Relaxed structures from a DFT study of interstitial C near the interface of amorphous HfO2 on amorphous InGaZn4O7

They can include metastable forms and reference structures, such as a clean host or a free molecule. Learned potentials proposed many of the starting structures, and made any amorphous part.

A periodic cell (CGa11Hf40In11O157Zn44, charge +2), relaxed in HSE06:
264
Lattice="11 0 0 0 11 0 0 0 26.5684" pbc="T T T"
O 4.293 8.699 0.375
O 0.101 7.268 0.589
O 2.958 6.544 0.655
In 1.416 2.519 0.819
O 9.626 9.525 0.827
Zn 2.236 8.368 0.895
O 6.714 9 0.976
Zn 0.026 10.865 0.952
Zn 7.282 7.12 1.105
O 6.103 5.566 1.286
Zn 5.833 1.934 1.443
O 1.264 4.486 1.374
O 5.149 0.097 1.475
O 1.705 10.039 1.485
In 7.909 10.578 1.534
Zn 4.299 5.84 1.921
Zn 3.262 0.05 1.998
O 10.787 1.616 1.953
O 7.729 1.565 2.125
Zn 10.102 7.992 2.187
Zn 5.175 9.167 2.19
O 2.557 1.798 2.42
O 5.248 3.394 2.574
O 8.854 4.165 2.65
Ga 9.237 2.404 2.691
Zn 6.863 4.448 2.702
O 8.393 7.188 2.769
Zn 1.256 5.089 3.135
O 5.211 7.472 3.287
O 3.222 5.397 3.497
Zn 0.87 1.637 3.689
In 3.592 3.136 3.696
O 0.052 6.475 3.729
O 7.49 10.24 3.684
O 4.156 10.205 3.801
O 10.203 9.162 3.875
In 9.071 5.644 4.139
O 1.584 3.433 4.335
Zn 7.963 8.441 4.285
Zn 5.824 0.121 4.353
O 9.819 1.78 4.41
C 4.978 7.443 4.531
O 2.138 8.244 4.507
Zn 9.343 10.855 4.464
O 7.077 4.866 4.638
Ga 3.164 6.674 4.85
Ga 0.309 8.005 4.766
O 1.571 0.298 5.021
O 4.942 2.029 4.97
Ga 2.842 9.902 5.058
O 5.824 7.917 5.349
Zn 6.277 3.346 5.447
O 8.407 7.127 5.673
Zn 0.958 4.494 5.866
O 10.013 4.846 5.893
Zn 9.542 2.933 6.056
O 2.341 5.881 6.303
Zn 6.798 6.013 6.256
O 8.932 10.548 6.292
O 6.008 10.9 6.357
Ga 1.264 1.214 6.592
O 0.163 7.918 6.602
O 7.709 2.455 6.747
Zn 4.674 1.33 6.758
O 3.377 9.446 6.81
O 0.455 2.829 6.896
O 5.402 4.602 6.873
Ga 7.638 0.563 7.022
Zn 5.362 9.143 7.005
O 2.905 1.091 7.448
In 9.562 6.552 7.353
Zn 10.189 9.566 7.355
Zn 3.723 5.174 7.61
O 0.335 0.133 7.745
Zn 1.914 7.576 7.709
O 7.705 5.514 8.032
In 6.621 3.655 8.437
O 6.288 8.269 8.419
O 5.263 2.054 8.487
Ga 2.682 10.428 8.474
Zn 0.648 3.819 8.675
O 10.797 5.569 8.722
O 9.4 8.373 8.739
O 7.623 0.263 8.806
O 3.478 6.826 8.756
O 2.609 4.103 8.932
O 1.569 9.029 8.962
Zn 3.334 2.313 9.226
Ga 0.3 0.892 9.436
O 4.226 10.219 9.591
Zn 5.72 0.573 9.685
In 6.78 6.471 9.653
Zn 4.549 8.271 9.716
O 10.702 2.555 9.781
O 2.089 0.763 9.866
In 7.697 9.352 9.852
O 5.365 4.93 10.022
In 10.914 8.939 10.287
O 10.112 10.881 10.345
O 7.389 3.145 10.411
Zn 8.267 1.362 10.46
In 3.306 5.526 10.459
Ga 10.337 5.907 10.455
O 8.495 6.103 10.864
O 6.242 8.037 10.927
O 4.124 2.1 11.039
O 6.928 0.012 11.139
O 0.543 7.134 11.055
Zn 5.593 3.38 11.372
O 8.994 8.874 11.491
In 3.337 10.991 11.546
Zn 8.487 4.268 11.638
O 3.762 7.32 11.563
Zn 10.799 2.613 11.744
O 10.506 4.546 11.698
O 1.574 9.885 11.971
Zn 2.045 8.027 12.118
O 2.44 4.694 12.158
Zn 9.47 10.636 12.235
O 9.117 1.614 12.296
Zn 2.795 2.686 12.416
Zn 8.316 7.393 12.531
Ga 5.192 8.007 12.599
O 4.747 9.799 12.609
O 1.055 1.88 12.968
Zn 6.409 10.819 12.978
Zn 0.577 5.48 13.088
O 5.169 4.01 13.192
O 3.744 0.981 13.446
O 6.552 7.013 13.404
O 8.222 4.114 13.551
O 1.464 7.149 13.73
Zn 1.062 10.878 13.709
O 6.584 1.634 13.823
Zn 3.509 4.981 13.806
Ga 8.309 2.29 13.869
O 9.587 6.666 13.867
O 10.214 9.981 13.883
Zn 6.532 5.087 13.962
Zn 10.777 8.131 14.307
O 7.176 9.576 14.29
O 2.954 3.168 14.449
O 10.948 4.295 14.642
O 4.515 8.135 14.621
Zn 4.081 10.279 14.587
Hf 4.833 2.223 14.697
O 2.22 9.736 14.91
Hf 1.112 2.684 14.987
O 9.345 1.545 15.187
Hf 9.299 5.28 15.355
Hf 2.586 7.72 15.414
Hf 8.757 10.319 15.374
O 3.068 5.755 15.507
Hf 6.521 7.84 15.514
O 0.983 0.845 15.588
O 7.282 5.899 15.607
O 4.781 0.672 16.009
O 5.076 3.771 16.048
O 0.647 7.94 16.131
O 8.483 8.343 16.109
O 8.207 3.774 16.222
O 7.558 0.462 16.544
O 10.261 10 16.622
O 1.797 3.304 16.817
Hf 1.324 10.278 16.869
O 5.394 6.575 17.008
O 5.856 9.102 16.97
O 9.837 6.036 17.149
Hf 8.745 2.079 17.204
Hf 3.364 4.602 17.166
O 2.913 8.747 17.188
Hf 6.591 4.708 17.359
Hf 10.102 8.048 17.455
Hf 5.862 0.057 17.651
O 1.94 0.705 18.077
O 10.236 3.511 18.063
Hf 4.486 7.917 18.186
O 10.148 1.036 18.296
O 7.234 2.832 18.303
O 2.991 6.22 18.345
Hf 0.897 2.306 18.508
O 4.886 4.253 18.509
O 0.324 9.399 18.646
O 7.67 5.772 18.723
O 8.749 8.651 18.915
O 4.738 9.875 18.948
O 7.482 0.252 19.011
O 5.089 1.488 19.207
O 2.322 3.804 19.203
Hf 9.526 5.092 19.175
O 0.33 6.892 19.382
Hf 9.358 10.598 19.548
O 5.654 7.454 19.856
Hf 4.178 3.228 20.094
Hf 1.87 5.692 20.073
Hf 7.187 1.968 20.277
Hf 7.664 7.73 20.329
O 8.624 3.618 20.363
Hf 1.051 8.749 20.373
O 0.612 2.007 20.519
O 2.377 10.303 20.533
Hf 4.326 10.97 20.517
O 2.766 7.581 20.618
O 10.929 4.685 20.731
O 8.959 1.102 20.839
O 8.968 6.402 20.921
O 5.893 3.398 21.102
O 10.867 10.332 21.056
O 3.302 1.659 21.158
O 3.575 5.013 21.188
O 8.365 9.496 21.28
O 6.136 0.506 21.419
Hf 9.976 2.72 21.551
Hf 4.673 7.414 21.671
Hf 1.558 0.697 21.795
O 4.665 9.469 21.889
O 10.922 7.997 22.118
O 6.678 8.037 22.223
O 1.403 5.991 22.328
Hf 10.246 5.878 22.404
O 7.848 2.533 22.669
O 5.723 5.903 22.659
Hf 9.821 9.88 22.823
Hf 6.479 10.095 22.757
O 10.836 1.168 22.937
Hf 6.543 4.082 22.934
O 1.769 3.369 23.013
O 1.669 9.731 22.995
Hf 3.008 4.772 23.15
O 10.284 3.94 23.168
O 8.272 5.521 23.426
O 3.549 7.334 23.369
Hf 1.511 7.739 23.496
O 8.224 10.899 23.534
O 4.632 3.507 23.622
O 2.346 1.05 23.737
O 8.764 8.333 23.858
Hf 7.101 7.076 24.099
O 5.665 0.543 24.213
Hf 0.528 2.533 24.44
Hf 7.759 1.539 24.623
O 10.973 6.748 24.552
O 5.792 8.784 24.611
O 10.794 9.658 24.705
Hf 4.006 1.942 24.828
O 7.163 3.599 24.934
Zn 9.114 4.177 24.865
O 2.526 5.78 24.886
Hf 1.796 10.511 24.932
O 9.52 2.13 25.091
O 5.585 6.13 25.27
O 2.185 8.498 25.328
Hf 4.01 7.297 25.464
O 2.376 2.943 25.593
O 10.958 4.161 25.684
Hf 9.82 8.138 25.659
O 3.604 0.075 25.762
O 8.188 7.001 25.94
O 0.768 0.936 25.987
Hf 5.503 10.254 26.047
O 7.259 0.335 26.226
Zn 5.9 4.413 26.226
O 5.098 2.619 26.338
Hf 1.083 5.675 26.323

A periodic cell (CGa11Hf40In11O157Zn44, charge +2), relaxed in HSE06:
264
Lattice="11 0 0 0 11 0 0 0 26.5684" pbc="T T T"
O 4.359 8.639 0.317
O 2.946 6.55 0.645
O 0.044 7.194 0.568
In 1.467 2.491 0.81
O 9.69 9.508 0.837
Zn 2.403 8.43 0.897
O 6.797 8.994 0.855
Zn 0.09 10.842 0.979
Zn 7.307 7.105 1.093
O 6.103 5.566 1.315
Zn 5.903 1.842 1.413
O 1.288 4.457 1.37
O 5.134 0.033 1.489
In 7.992 10.558 1.519
O 1.731 10.005 1.577
Zn 4.322 5.994 1.915
O 10.835 1.604 1.985
Zn 3.29 0.002 2.119
O 7.802 1.492 2.204
Zn 10.122 7.942 2.163
O 2.603 1.807 2.436
Zn 5.564 9.283 2.386
O 5.373 3.269 2.604
Ga 9.284 2.38 2.738
O 8.87 4.137 2.698
Zn 6.887 4.427 2.702
O 8.402 7.225 2.776
Zn 1.283 5.089 3.117
O 5.144 7.555 3.289
O 3.259 5.41 3.468
O 7.11 10.049 3.527
Zn 0.963 1.726 3.681
In 3.663 3.181 3.658
O 0.055 6.465 3.705
O 10.196 9.152 3.906
O 4.04 10.348 3.929
In 9.044 5.681 4.137
Zn 5.759 0.198 4.402
O 1.656 3.468 4.357
Zn 8.082 8.588 4.357
O 9.923 1.835 4.473
C 4.949 7.462 4.54
O 2.119 8.235 4.521
O 7.064 4.907 4.646
Zn 9.989 10.91 4.672
Ga 3.161 6.668 4.846
Ga 0.306 7.957 4.777
O 4.941 2.078 5.013
O 1.325 0.219 5.058
Ga 2.751 9.906 5.119
O 5.793 7.906 5.371
Zn 6.293 3.378 5.454
O 8.415 7.17 5.682
Zn 0.966 4.519 5.868
O 10.018 4.888 5.889
Zn 9.54 2.994 6.095
O 8.873 10.443 6.157
O 2.342 5.896 6.304
Zn 6.784 6.064 6.255
O 5.986 10.915 6.39
Ga 1.195 1.241 6.619
O 0.153 7.931 6.609
O 7.722 2.446 6.738
Zn 4.653 1.361 6.775
O 3.329 9.393 6.846
O 0.465 2.887 6.919
O 5.398 4.624 6.888
Ga 7.663 0.54 6.967
Zn 5.345 9.146 6.997
O 2.86 1.037 7.38
In 9.555 6.558 7.36
Zn 10.141 9.565 7.374
Zn 3.715 5.201 7.621
O 0.138 0.235 7.724
Zn 1.936 7.643 7.693
O 7.696 5.529 8.029
In 6.603 3.671 8.44
O 6.269 8.279 8.423
O 5.225 2.07 8.503
Ga 2.695 10.439 8.486
Zn 0.643 3.846 8.704
O 10.774 5.58 8.738
O 7.653 0.259 8.762
O 3.455 6.856 8.769
O 9.379 8.383 8.753
O 2.606 4.123 8.944
O 1.492 9.108 8.917
Zn 3.32 2.341 9.255
Ga 0.273 0.914 9.44
Zn 5.742 0.574 9.644
O 4.224 10.235 9.597
In 6.78 6.48 9.659
Zn 4.558 8.283 9.728
O 2.077 0.794 9.826
O 10.688 2.579 9.804
In 7.691 9.361 9.856
O 5.357 4.943 10.027
In 10.899 8.962 10.304
Zn 8.285 1.371 10.443
O 7.382 3.148 10.402
O 10.102 10.905 10.372
In 3.299 5.55 10.47
Ga 10.333 5.928 10.471
O 8.49 6.113 10.874
O 6.246 8.048 10.934
O 0.55 7.158 11.045
O 6.928 0.03 11.111
O 4.104 2.114 11.06
Zn 5.589 3.386 11.377
O 8.99 8.889 11.502
In 3.346 0.017 11.554
Zn 8.483 4.273 11.637
O 3.763 7.343 11.566
O 10.504 4.566 11.71
Zn 10.788 2.629 11.766
O 1.585 9.909 11.958
Zn 2.044 8.049 12.124
O 2.437 4.715 12.167
O 9.104 1.628 12.301
Zn 9.461 10.654 12.255
Zn 2.783 2.708 12.431
Zn 8.314 7.405 12.543
Ga 5.191 8.021 12.612
O 4.759 9.818 12.604
O 1.051 1.889 12.974
Zn 6.42 10.83 12.964
Zn 0.577 5.49 13.103
O 5.167 4.019 13.192
O 6.551 7.019 13.409
O 3.736 0.985 13.461
O 8.218 4.121 13.55
O 1.465 7.162 13.728
Zn 1.067 10.889 13.713
O 6.577 1.641 13.818
Zn 3.513 4.992 13.815
Ga 8.303 2.299 13.88
O 9.59 6.671 13.87
O 10.223 9.989 13.887
Zn 6.53 5.093 13.968
Zn 10.775 8.138 14.316
O 7.19 9.584 14.277
O 2.953 3.178 14.452
O 10.948 4.299 14.645
O 4.517 8.148 14.613
Zn 4.086 10.287 14.593
Hf 4.831 2.228 14.704
O 2.22 9.743 14.909
Hf 1.112 2.691 14.997
O 9.345 1.548 15.189
Hf 9.298 5.283 15.359
Hf 2.587 7.728 15.415
Hf 8.761 10.324 15.378
O 3.069 5.764 15.512
Hf 6.528 7.844 15.516
O 0.982 0.851 15.594
O 7.286 5.903 15.61
O 4.783 0.681 16.015
O 5.08 3.78 16.049
O 0.651 7.938 16.132
O 8.485 8.346 16.109
O 8.206 3.773 16.221
O 7.558 0.465 16.542
O 10.265 9.998 16.625
O 1.801 3.311 16.82
Hf 1.326 10.281 16.874
O 5.399 6.581 17.003
O 5.857 9.108 16.964
O 9.836 6.035 17.15
Hf 8.745 2.081 17.213
Hf 3.366 4.611 17.173
O 2.917 8.754 17.186
Hf 6.595 4.71 17.364
Hf 10.11 8.046 17.462
Hf 5.865 0.062 17.655
O 1.946 0.709 18.078
O 10.239 3.511 18.061
Hf 4.49 7.919 18.184
O 10.152 1.034 18.297
O 7.239 2.841 18.309
O 2.998 6.225 18.351
Hf 0.9 2.306 18.51
O 4.891 4.256 18.51
O 0.335 9.394 18.645
O 7.674 5.78 18.73
O 8.754 8.653 18.915
O 7.491 0.261 19.008
O 4.75 9.873 18.95
O 5.098 1.484 19.209
O 2.327 3.805 19.201
Hf 9.533 5.091 19.182
O 0.329 6.882 19.372
Hf 9.362 10.596 19.552
O 5.651 7.441 19.848
Hf 4.185 3.223 20.094
Hf 1.867 5.686 20.082
Hf 7.192 1.964 20.289
Hf 7.665 7.713 20.318
O 8.634 3.612 20.367
Hf 1.06 8.748 20.375
O 0.616 2.002 20.516
O 2.385 10.301 20.531
Hf 4.338 10.964 20.525
O 2.762 7.571 20.629
O 10.934 4.679 20.732
O 8.965 1.097 20.846
O 8.976 6.396 20.921
O 5.897 3.396 21.105
O 10.871 10.326 21.053
O 3.311 1.656 21.153
O 3.576 4.998 21.194
O 8.361 9.493 21.281
O 6.144 0.499 21.425
Hf 9.985 2.714 21.556
Hf 4.681 7.394 21.669
Hf 1.567 0.697 21.794
O 4.681 9.451 21.881
O 10.932 7.983 22.105
O 6.69 8.008 22.201
O 1.407 5.969 22.328
Hf 10.243 5.871 22.415
O 7.845 2.52 22.672
O 5.721 5.887 22.666
Hf 9.83 9.863 22.821
Hf 6.499 10.067 22.751
O 10.844 1.15 22.94
Hf 6.54 4.066 22.947
O 1.749 3.329 22.985
O 1.673 9.714 22.979
Hf 2.992 4.726 23.149
O 10.284 3.928 23.174
O 8.27 5.493 23.417
O 3.554 7.332 23.362
Hf 1.52 7.723 23.486
O 4.628 3.478 23.623
O 8.235 10.871 23.558
O 2.369 1.028 23.728
O 8.781 8.298 23.837
Hf 7.109 7.057 24.092
O 5.685 0.533 24.22
Hf 0.527 2.514 24.446
O 10.977 6.725 24.527
Hf 7.759 1.522 24.629
O 5.835 8.778 24.568
O 10.801 9.637 24.695
Hf 4.035 1.899 24.834
O 7.162 3.58 24.949
Zn 9.115 4.159 24.872
O 2.528 5.753 24.874
Hf 1.808 10.489 24.912
O 9.527 2.111 25.095
O 5.602 6.103 25.275
O 2.18 8.481 25.325
Hf 4.017 7.262 25.436
O 2.386 2.921 25.571
Hf 9.833 8.104 25.645
O 10.966 4.143 25.683
O 3.614 0.029 25.751
O 8.205 6.959 25.922
O 0.791 0.907 25.999
Hf 5.519 10.201 26.063
O 7.239 0.392 26.277
Zn 5.89 4.392 26.251
Hf 1.089 5.658 26.326
O 5.088 2.601 26.362

A periodic cell (Ga11Hf40In11O157Zn44), relaxed in r2SCAN:
263
Lattice="11 0 0 0 11 0 0 0 26.5684" pbc="T T T"
O 2.945 6.376 0.561
O 10.907 7.159 0.585
In 1.309 2.645 0.822
O 9.61 9.54 0.843
O 6.601 9.161 1.038
O 1.818 9.961 0.985
Zn 0.027 10.845 1.012
Zn 7.21 7.244 1.111
Zn 2.775 8.316 1.228
O 6.126 5.635 1.276
Zn 3.249 0.232 1.534
O 1.209 4.583 1.478
Zn 5.71 1.95 1.602
In 7.962 10.694 1.555
O 10.697 1.627 1.924
Zn 4.283 5.744 1.956
O 7.636 1.73 2.092
Zn 10.085 8.073 2.232
O 5.028 0.193 2.35
O 2.466 1.814 2.388
O 5.088 3.571 2.529
Zn 5.316 9.17 2.497
O 8.83 4.271 2.602
O 4.048 7.74 2.648
Ga 9.175 2.494 2.703
Zn 6.827 4.45 2.683
O 8.296 7.366 2.781
Zn 1.358 5.222 3.264
O 7.822 10.429 3.64
Zn 0.791 1.774 3.677
O 3.3 5.466 3.693
O 0.028 6.578 3.662
O 10.602 9.355 3.725
In 3.544 3.155 3.784
In 8.971 5.778 4.107
Zn 5.967 0.16 4.279
Zn 7.565 8.561 4.273
O 9.828 1.903 4.396
O 1.544 3.493 4.401
Ga 3.744 7.17 4.42
O 5.619 9.138 4.451
Zn 9.559 10.853 4.46
O 7.028 4.84 4.602
O 2.264 8.42 4.604
Ga 0.4 8.038 4.728
O 4.909 1.984 4.938
O 1.563 0.477 5.068
Ga 2.532 9.994 5.433
Zn 6.233 3.323 5.453
O 8.135 7.239 5.615
O 9.925 4.977 5.84
Zn 0.901 4.625 5.947
O 4.775 7.054 5.932
Zn 9.469 3.056 6.02
Zn 6.51 6.062 6.119
O 9.112 10.748 6.309
O 6.107 10.987 6.329
O 2.065 5.978 6.531
O 0.01 8.01 6.515
Zn 5.495 8.97 6.485
Ga 1.252 1.425 6.658
O 7.702 2.527 6.746
Zn 4.679 1.263 6.769
O 0.308 2.941 6.936
O 5.314 4.428 6.876
O 3.483 9.737 6.911
Ga 7.697 0.633 7.003
Zn 3.838 5.625 7.202
In 9.402 6.634 7.272
Zn 10.222 9.631 7.375
O 2.888 1.29 7.491
O 0.499 0.14 7.777
Zn 1.689 7.358 7.824
O 7.599 5.551 7.932
O 6.343 8.386 8.22
In 6.564 3.649 8.422
O 5.264 2 8.523
Ga 2.598 10.492 8.508
Zn 0.587 3.897 8.728
O 10.71 5.662 8.678
O 9.409 8.411 8.724
O 7.703 0.316 8.799
O 3.543 6.859 8.832
O 1.551 8.956 8.906
O 2.473 4.071 9.072
Zn 3.353 2.378 9.22
Zn 4.623 8.402 9.265
Ga 0.276 0.93 9.466
In 6.716 6.472 9.563
O 4.179 10.258 9.61
Zn 5.729 0.548 9.678
O 10.59 2.564 9.783
In 7.708 9.363 9.752
O 2.05 0.755 9.93
O 5.38 4.883 10.04
In 10.965 8.939 10.33
Zn 8.282 1.373 10.432
O 7.385 3.129 10.415
In 3.309 5.463 10.408
Ga 10.275 5.928 10.429
O 10.128 10.861 10.363
O 6.074 8.043 10.748
O 8.426 6.122 10.841
O 4.117 2.075 11.066
O 0.536 7.093 11.081
O 6.922 10.977 11.126
Zn 5.601 3.343 11.369
O 8.943 8.863 11.471
In 3.342 10.955 11.549
Zn 8.43 4.274 11.617
O 10.429 4.544 11.671
Zn 10.777 2.618 11.754
O 1.588 9.759 11.945
O 2.307 4.598 12.113
O 3.744 6.869 12.054
Zn 2.101 7.921 12.148
Zn 9.396 10.614 12.231
O 9.104 1.584 12.299
Zn 2.755 2.666 12.369
Ga 5.209 7.931 12.436
Zn 8.321 7.38 12.511
O 4.726 9.694 12.598
O 1.033 1.811 12.954
Zn 0.606 5.423 13.02
Zn 6.381 10.765 12.959
O 5.162 3.994 13.178
O 6.548 7.038 13.364
O 3.743 0.894 13.481
O 8.201 4.094 13.546
Zn 3.504 5.099 13.622
Zn 1.053 10.843 13.679
O 6.562 1.601 13.799
O 9.554 6.656 13.847
O 1.413 7.1 13.763
Ga 8.29 2.26 13.865
Zn 6.496 5.094 13.934
O 10.209 9.958 13.872
Zn 10.764 8.103 14.298
O 7.171 9.579 14.302
O 2.97 3.173 14.388
O 10.953 4.253 14.602
Zn 4.093 10.227 14.612
Hf 4.819 2.213 14.679
O 4.523 8.206 14.801
O 2.187 9.71 14.887
Hf 1.149 2.67 14.97
O 9.343 1.524 15.188
Hf 9.288 5.232 15.285
O 3.122 5.732 15.447
Hf 2.59 7.69 15.403
Hf 8.767 10.304 15.38
Hf 6.52 7.842 15.498
O 0.99 0.839 15.608
O 7.266 5.883 15.566
O 4.785 0.673 16.037
O 5.118 3.743 16.059
O 0.649 7.928 16.139
O 8.491 8.322 16.101
O 8.206 3.745 16.221
O 7.557 0.455 16.543
O 10.256 9.977 16.656
O 1.856 3.275 16.802
Hf 1.319 10.236 16.852
O 5.414 6.539 17.016
O 5.921 9.081 17.026
Hf 3.403 4.605 17.124
O 9.806 5.983 17.075
Hf 8.756 2.055 17.223
O 2.901 8.737 17.192
Hf 6.615 4.71 17.349
Hf 10.114 7.978 17.452
Hf 5.868 0.053 17.661
O 1.973 0.632 18.097
O 10.282 3.481 18.063
Hf 4.496 7.916 18.153
O 10.182 1.005 18.301
O 7.285 2.876 18.344
O 2.988 6.2 18.335
Hf 0.942 2.246 18.505
O 4.918 4.267 18.508
O 0.377 9.302 18.658
O 7.718 5.835 18.753
O 8.769 8.634 18.907
O 7.528 0.29 19.007
O 4.727 9.865 18.963
O 5.108 1.471 19.198
O 2.343 3.761 19.198
Hf 9.622 5.083 19.157
O 0.234 6.694 19.24
Hf 9.376 10.577 19.57
O 5.614 7.372 19.809
Hf 4.211 3.197 20.069
Hf 1.843 5.631 20.058
Hf 7.67 7.571 20.203
Hf 7.25 1.995 20.315
O 8.686 3.617 20.407
Hf 1.108 8.793 20.407
O 0.683 1.929 20.518
Hf 4.393 10.956 20.564
O 10.978 4.604 20.731
O 2.727 7.51 20.674
O 2.436 10.29 20.687
O 9.017 1.111 20.855
O 8.998 6.345 20.946
O 5.907 3.398 21.111
O 10.898 10.325 21.058
O 3.388 1.651 21.215
O 3.529 4.894 21.234
O 8.39 9.495 21.269
O 6.207 0.501 21.408
Hf 10.084 2.715 21.537
Hf 4.706 7.348 21.655
O 4.799 9.399 21.845
Hf 1.647 0.731 21.945
O 10.992 7.911 22.03
O 6.773 7.904 22.091
O 1.388 5.838 22.332
Hf 10.214 5.862 22.474
O 5.759 5.859 22.609
Hf 6.743 9.961 22.558
O 7.807 2.501 22.686
O 1.683 2.983 22.886
Hf 9.993 9.849 22.883
O 10.854 1.079 22.997
Hf 6.494 4.04 22.985
Hf 2.837 4.492 23.118
O 1.466 9.675 23.099
O 10.308 3.894 23.212
O 3.609 7.367 23.373
O 8.297 5.45 23.492
Hf 1.563 7.631 23.453
O 8.32 10.853 23.546
O 4.587 3.462 23.653
O 8.91 8.226 23.748
O 2.535 0.777 23.89
Hf 7.156 7.062 24.045
O 5.669 0.625 24.262
O 6.167 8.925 24.39
Hf 0.452 2.431 24.522
O 10.949 6.699 24.505
Hf 7.722 1.479 24.591
O 2.415 5.646 24.756
Hf 4.061 1.889 24.922
Zn 9.1 4.11 24.906
O 10.739 9.746 24.868
O 7.139 3.541 24.978
O 9.489 2.08 25.14
O 5.644 6.086 25.188
Hf 1.797 10.351 25.17
O 2.081 8.3 25.312
Hf 3.924 7.045 25.412
O 2.337 2.939 25.519
Hf 9.827 8.13 25.68
O 10.944 4.099 25.774
O 8.086 7.178 25.94
Hf 5.618 10.121 25.884
O 0.79 0.936 26.045
O 3.753 0.129 26.085
O 7.233 0.338 26.263
Zn 5.942 4.407 26.291
Hf 1.041 5.709 26.357
O 5.06 2.644 26.472
O 4.391 8.602 26.518
